Computed values

Ba$_{2}$Ca$_{2}$Sb$_{2}$S [I4/mmm] by HSE06 + spin-orbit coupling → undoped electrical conductivity over relaxation time along the a axis at 600 K 0.0010 ×10¹⁸ per Ω m s, undoped electrical conductivity over relaxation time along the a axis at 900 K 0.032 ×10¹⁸ per Ω m s, intrinsic c-axis conductivity per unit relaxation time (σ$_{c}$/τ) at T = 600 K 0.00019 ×10¹⁸ per Ω m s, intrinsic c-axis conductivity per unit relaxation time (σ$_{c}$/τ) at T = 900 K 0.0063 ×10¹⁸ per Ω m s
RbVF$_{4}$·2H$_{2}$O [C2/c], at 300 K by r²SCAN+U → κ$_{ph}$ ∥ a 1.2 W/m-K, LTC along the b-axis 0.70 W/m-K, lattice thermal conductivity along the c axis 0.93 W/m-K
In$_{2}$O$_{3}$ [Pnma], CB electrons by r²SCAN + spin-orbit coupling (remark: The undoped crystal's own electrons and holes change the coefficient by 10 μV/K or more up to 10¹⁸ per cm³ at 900 K, and the second set's often at heavier doping and lower temperature too. Those values hang on the gap, and on giving electrons and holes the same relaxation time. r2SCAN usually makes a gap too narrow. HSE06 gives these bands a gap of 1.68 eV) → peak relaxation-time-normalized power factor at room temperature 1.5 ×10¹⁰ W/(m K² s), peak relaxation-time-normalized power factor at 600 K 4.3 ×10¹⁰ W/(m K² s), peak relaxation-time-normalized power factor at 900 K 7.8 ×10¹⁰ W/(m K² s)
NaBS$_{2}$ [R$\bar{3}$c], CB electrons by HSE06 + spin-orbit coupling → absolute Seebeck coefficient S(T = 600 K) at doping level N = 1e+18 cm⁻³ -762 uV/K, absolute Seebeck coefficient S(T = 600 K) at doping level N = 1e+19 cm⁻³ -563 uV/K, absolute Seebeck coefficient S(T = 600 K) at doping level N = 1e+20 cm⁻³ -364 uV/K, absolute Seebeck coefficient S(T = 600 K) at doping level N = 1e+21 cm⁻³ -162 uV/K